DFT results

monoclinic As2Ba3Br3PSr3 (Cm, #8) by GAM (remark: doubtful: it includes the strain energy of another functional's geometry) => energy of mixing from BaSrPBr and BaSrAsBr in the R3m structure 1.088 meV/atom